Calculated properties

Q: What does RPBE give for Zr-Si divacancy in ZrSi [Cmcm] (remark: not checked against measurements)?
A: The binding energy Eb for Si vacancy and Zr vacancy (positive = bound) is 0.60 eV.